Simulation summary

Co2Ge3O8 (space group C2/m), (100) surface, d_slab = 14.3 Å by r2SCAN -> specific surface energy 0.71 J m-2